Calculated properties

[r²SCAN with semicore states] a-In-Ga-O (cation ratio In:Ga = 2:1), Ga atom (bonded to 4 O at 1.80 to 1.89 Å) (the higher in coupling of 2 such), sample 6, generated by quenching, no defect introduced (remark: such values missed their lab check; a learned potential made the glass): ⁷¹Ga C_Q = 23.3 MHz
[a mean-field microkinetic model on optB88-vdW//rev-vdW-DF2 (worse than guessing on published processes)] thermal ALD of Ti5Si3 from sequential [Ti(N(CH3)2)4] and then SiH3Cl pulses on mixed Si/Ti-terminated Ti5Si3(0001), doses: 10 Pa for 2 s then 100 Pa for 10 s, with 5 s purges (remark: this model missed its lab check; the model has no sink for the precursor's carbon, so any that stays limits growth; no growth of Ti5Si3, with solid SiC favoured; that may be false, as this functional puts deposition too far uphill): net Si GPC at 300 °C = 0.00 atoms/nm², net Ti GPC at 300 °C = 0.00 atoms/nm², net Si GPC at 400 °C = 0.00 atoms/nm², net Ti GPC at 400 °C = 0.00 atoms/nm²
[r²SCAN] amorphous In-Ga oxide (In:Ga = 1:1), O atom (bonded to 4 In; 2.99 Å from the defect) at interstitial H (charge +1; as a hydroxyl; nearest metals In at 2.7 Å, In at 2.7 Å, In at 2.8 Å, Ga at 3.0 Å and Ga at 3.4 Å) (remark: not checked against measurements; a learned potential made the glass; without the cell's charged background, about 0.2 eV higher per unit of positive charge; with the core hole its sign may differ): O 1s BE shift (initial state only) vs. mean O BE of the defect-free film = 0.65 eV, initial-state oxygen 1s core-electron binding energy minus that of the same atom without the defect = 0.32 eV
[ωB97M-V//ωB97X-D3(BJ)] gas-phase addition reaction of MoOCl4 with HF giving Mo(OH)Cl4F (remark: not checked against measurements): ΔH‡ (298 K, singlet path, vs. separated reactants) = 110.8 kJ mol⁻¹
[RPBE] a single Ta adatom on Pd(100) (remark: the same calculation in r2SCAN+rVV10 missed its lab check on metal adatoms; the adatom is metastable, as it's lower once it enters or rearranges the surface; the program warned about an electronic state; the slab's magnetism may be an artefact): adatom adsorption energy E_ads (gas-phase atom as zero, negative if bound) = -7.800 eV
[optB88-vdW//rev-vdW-DF2] Al(CH3)3 adsorbed on F-precovered Ru(0001) with 11.8 F atoms per nm², 1.02 nm² surface supercell (remark: the same calculation in rev-vdW-DF2 missed its lab check on clean surfaces; it may split as it lands): adsorption energy E_ads (negative = bound) = -1.70 eV
[HISS] magnesium on the aluminum site near the interface of a-Al2O3 on a-InGaZnO4, 0.5 Å into the amorphous Al2O3 from interface 2, at a site bonded to 4 O, Fermi level at the VBM of amorphous InGaZnO4, against hcp Mg and fcc Al (remark: one site in one model; a hybrid's energy for a metal is a doubtful reference; not checked against measurements): E_f (q = +1) = 2.08 eV, E_f (q = -1) = 5.41 eV
[DD-RSH-CAM] InAl3As4 (space group P-43m), interstitial Ti, an ordered alloy (remark: a lower state may be missing; a less sure level; this method missed its lab check on levels): zero-phonon line (ZPL) for electron capture at q = +2 = 1.27 eV, relaxation energy E_rel (electron capture, initial charge +2) = 0.16 eV, ⟨ħω⟩ (e⁻ capture, initial q = +2) = 32 meV, lower bound on the Huang–Rhys factor S for electron capture in charge state +2 = 5.2, classical electron capture barrier ΔE_b (initial charge +2) = 1.84 eV, free-to-bound emission peak (radiative electron capture, initial q = +2) = 1.10 eV
[r²SCAN] amorphous In-Ga-Zn-O (In:Ga:Zn = 10:1:1), O atom (bonded to 2 In, 1 Ga and 1 Zn; to 3 In and 1 Ga without the defect; 2.03 Å from the defect) at an O vacancy holding two H (charge 0; as two H on metals; the missing O was bonded to 2 Ga and 1 Zn; nearest metals Ga at 1.6 Å, Ga at 2.1 Å, Zn at 2.1 Å, Ga at 3.2 Å and In at 3.5 Å) (remark: such values missed their lab check; a learned potential made the glass; includes a lasting rearrangement of the glass): electric quadrupole coupling constant C_Q of the O-17 nucleus = -2.37 MHz, EFG asymmetry parameter η = 0.89
[PBEsol on HSE06 geometries] zinc-blende GaP (space group #216), oxygen incorporated on the phosphorus sublattice neighboring silicon incorporated on the gallium sublattice, charge +1, spin 1/2, about Cs symmetry, nucleus: P with 4 Ga at 2.33 to 2.37 Å, 2.33 Å from the atom with the most spin, mean of 2 alike (remark: this charge is never the stable one): local spin population from Voronoi analysis = 0.037 electrons
[DD-PBE0 on HSE06 geometries] alpha-quartz SiO2 (space group P3221), As on Si's site next to Zr on Si's site, charge 0, spin 1/2, about C1 symmetry (remark: this charge is never the stable one): total net spin on arsenic atoms = 0.45 electrons, total net spin on oxygen atoms = 0.53 electrons, total net spin on silicon atoms = 0.02 electrons, total net spin on zirconium atoms = 0.00 electrons
[r²SCAN molecular dynamics] rearranged form of amorphous Si3N4 with F and NH, one impact of a neutral 50 eV Ar atom, incident at 30° from the normal, on a line that passes 0.63 Å from N 1.0 Å below the top and 1.27 Å from H 0.8 Å below the top, slab at 0 K, at the moment of the greatest force on the projectile (remark: the slab is thin for this impact; one trajectory, not a mean; a learned potential made the glass): depth z of the projectile (z = 0 at the topmost host atom, z > 0 below) = -0.28 angstrom
[r²SCAN+rVV10] amorphous Al2O3 with 7.2 OH groups/nm², C atom (bonded to 2 H, O and C; one of 4 alike) of intact adsorbed Hf(OEt)4, θ = 0.45 nm⁻² (remark: one small patch, and a learned potential made the glass; the surface is metastable, as it has a lower form; a bond of the surface opens): min. C-H bond distance = 1.10 angstrom, max. C-H bond distance = 1.11 angstrom, C-O bond distance = 1.39 angstrom, length of the C–C bond = 1.52 angstrom, height z (z = 0 at the top heavy atom of the adsorbate-free surface) = 2.2 angstrom
[ωB97M-V/SMD//B3LYP-D4] Si–N bond cleavage by aqueous H2F3⁻ in the silicon nitride cluster model Si(NHSiH3)F2-NHSiH3, extra explicit waters: 3, etchant: 1 M, mechanism: associative (remark: this method missed its lab check): electronic energy of adduct INT3 minus the sum of the electronic energies of the isolated reactants = -116.2 kJ mol⁻¹, E(TS4) − E(separated reactants), 2 H transfers = -109.6 kJ mol⁻¹, electronic energy of the fourth intermediate (an adduct) with respect to the isolated reactants = -175.5 kJ mol⁻¹, ΔE_elec of the product complex vs. separated reactants = -196.2 kJ mol⁻¹
[r²SCAN on r²SCAN+rVV10 geometries] MgO(100) (clean surface), C atom (bonded to O and 2 C, and to O of the surface) of intact adsorbed hexafluoroacetylacetone (enol), θ = 0.71 nm⁻² (remark: at best metastable, as a reacted form is lower; a bond of the surface opens): Q_Bader of C (ground state) = 1.09 e, net Bader charge of the core-ionized carbon atom, core-hole charge included = -0.05 e, Bader electrons gained by the adsorbate upon core-hole creation (overestimates the charge transfer) = 0.56
[optB88-vdW//rev-vdW-DF2] the reaction Al(CH3)2* + CuCl* → Al(CH3)2Cl* + Cu* on Al/Cu-terminated θ-CuAl2(101) (remark: this method puts whole depositions too far uphill): reaction energy E_rxn, non-interacting separate adsorbates = -0.30 eV
[r²SCAN+rVV10//rev-vdW-DF2] the reaction NH3* → NH2* + H* on Al-terminated Ni2Al3(10-11) (remark: the same calculation in rev-vdW-DF2 missed its lab check): transition-state energy relative to the adsorbed reactant = 0.96 eV, apparent activation energy relative to the gas-phase reactant = -0.27 eV
[rev-vdW-DF2] otherwise H-covered Si(110), band of the Si-H stretch of SiH3 bonded to Si (one mode per cell) at the reacting site after the step Si2H6(g) → SiH3* + SiH3* (at two bonded surface atoms (bare Si and bare Ge)), 1.3 nm² cell (remark: the product may have lower forms): wave number (harmonic) = 2175 cm^-1
[RPBE] diffusion of the pair of substitutional Cl and a vacancy on Sc sites along the Σ5 (210)[001] symmetric tilt grain boundary in L12 Al3Sc (remark: not checked against measurements; a path might leave an antisite behind; may depend on the cell's width; a lower path may exist): migration barrier along [1-20] = 2.22 eV, minimum migration barrier over directions, relative to the bulk value = -0.60 eV, migration barrier in the easiest direction minus the bulk's, plus the segregation energy = -2.13 eV
[PBEsol on r²SCAN geometries] zirconium boride ZrB2 (space group #191), interstitial iron (Fe_i) diffusion (remark: not checked against measurements; may not be converged with the cell's size): transition-state solution energy of Fe, highest saddle, vs. elemental bulk Fe = 8.20 eV
[PBEsol on HSE06 geometries] wurtzite AlN (space group P63mc), Y on Al's site next to Zr on Al's site, charge -1, spin 1, about Cs symmetry, nucleus: Al with 4 N at 1.88 to 1.90 Å, 5.41 Å from the atom with the most spin, mean of 2 alike (remark: sensitive to the k-mesh): quadrupole coupling constant C_Q(²⁷Al) = 1.63 MHz, local spin population from Voronoi analysis = 0.003 electrons
[r²SCAN+rVV10] anatase TiO2 with 2 Al for Ti and 1 Mo for Ti in 16 formula units, lowest arrangement found, stress-free, space group P-4m2 (remark: not checked against measurements): shortest unit-cell edge = 3.759 angstrom, intermediate lattice parameter = 3.759 angstrom, longest lattice parameter = 9.499 angstrom, unit-cell volume per formula unit (V/Z) = 33.56 Å³, largest deviation of an atom from its ideal position = 0.10 angstrom
[r²SCAN+rVV10] freestanding HfO2 membrane with (100) faces and 6 cation layers, derived from the polar oIII polymorph (Pca2_1), bulk P along [001], H2O surface density of 4 per 25 Å² on each of the two faces (remark: not checked against measurements; the bare film is only metastable; some molecules are loosely bound and turn easily; sensitive to the arrangement of H): ionisation potential shift relative to the clean slab (measured from the bulk valence band maximum, averaged over the two faces) = -2.40 eV
[r²SCAN+rVV10//rev-vdW-DF2] Cu(dmap)2 adsorbed on Al/Cu-terminated η2-CuAl(001) (axes b < c < a), dmap: 1-dimethylamino-2-propoxide (remark: the same calculation in rev-vdW-DF2 missed its lab check): adsorption energy E_ads (negative = bound) = -5.22 eV, E_form (ref. Cu(s), CH4(g), H2O(g), NH3(g), H2(g)) = 6.30 eV